According to ωB97M-V//r2SCAN+rVV10, HfCp(NMe2)3 adsorbed on amorphous HfO2 with 6.7 OH per nm² (molecular adsorption, coverage 0.84 nm⁻²) (remark: not checked against measurements; one small patch, and a learned potential made the glass; at best metastable, as a reacted form is lower in r2SCAN+rVV10; a bond of the surface opens) has a ΔE_ads (negative means binding) of -1.72 eV.

According to rev-vdW-DF2//r2SCAN+rVV10, atomic O adsorbed on bare bixbyite In2O3(111) (0.56/nm² coverage) (remark: not checked against measurements; a bond of the surface opens) has a ΔE_ads (negative means binding) of -2.46 eV and an adsorption energy relative to ½ O₂ of 0.62 eV.

According to r2SCAN+rVV10, Si(NCO)4 adsorbed on hydroxylated α-Al2O3(0001), with 15.3 bridging OH per nm² (coverage 0.73 per nm², intact) (remark: not checked against measurements) has a ΔE_ads (negative means binding) of -0.98 eV.

At the RPBE//rev-vdW-DF2 level, monatomic iodine adsorbed on the (110) facet of gamma-phase TiAl terminated by aluminum atoms (remark: the same calculation in rev-vdW-DF2 missed its lab check) shows a binding energy to the surface (negative if bound) of -2.19 eV and a formation energy relative to HI(g) and H₂(g) of -1.15 eV.

At the optB88-vdW//rev-vdW-DF2 level, cyclo-CH₂CH₂CH₂CH₂CH₂CH₂CHCH adsorbed on Ir(111) (remark: the same calculation in rev-vdW-DF2 missed its lab check) shows a binding energy to the surface (negative if bound) of -1.69 eV and a formation energy relative to CH₄(g) and H₂(g) of 5.14 eV.

According to rev-vdW-DF2//r2SCAN+rVV10, N₂ adsorbed on OH-terminated 4H-SiC(0001), with one OH on each top Si atom (molecular adsorption, coverage 1.02 nm⁻²) (remark: not checked against measurements; an idealized termination) has a ΔE_ads (negative means binding) of -0.09 eV.

At the CCSD(T)-corrected RPA+rSE//r2SCAN+rVV10 level, NH3 adsorbed on α-cristobalite SiO2(101) with 2.4 OSiMe3 and 2.4 OH per nm² (coverage 0.61 per nm², intact) (remark: not checked against measurements; one of several forms of this termination) shows a ΔE_ads (negative means binding) of -0.68 eV.

At the RPBE-D3//r2SCAN+rVV10 level, pyridine adsorbed on bare wurtzite ZnO(10-10) (coverage 0.75 per nm², intact) shows a ΔE_ads (negative means binding) of -1.38 eV.

According to RPBE//rev-vdW-DF2, SiH₃CH₂CHCH₂ adsorbed at the (011) face of PtSi with Si termination (axis convention b < a < c) (remark: the same calculation in rev-vdW-DF2 missed its lab check) has a binding energy to the surface (negative if bound) of -0.80 eV and a ΔEf (vs. CH₄(g), SiH₄(g), H₂(g)) of 2.57 eV.

At the rev-vdW-DF2 level, adsorbed C₂H₆ on Si-terminated NbSi₂(101̄2) (remark: this method missed its lab check) shows a binding energy to the surface (negative if bound) of -0.23 eV and a formation energy relative to CH₄(g) and H₂(g) of 0.48 eV.

At the ωB97M-V//r2SCAN+rVV10 level, SiH₂ adsorbed on the clean, buckled-dimer Si(100)-p(2×2) surface (molecular adsorption, coverage 0.85 nm⁻²) (remark: the same calculation in r2SCAN+rVV10 missed its lab check) shows a ΔE_ads (negative means binding) of -3.37 eV.

At the r2SCAN+rVV10 level, SiH₂I₂ on Ge(100)-(2×1) with each dimer atom capped by a single H (molecular adsorption, coverage 0.78 nm⁻²) (remark: not checked against measurements) shows a ΔE_ads (negative means binding) of -0.41 eV.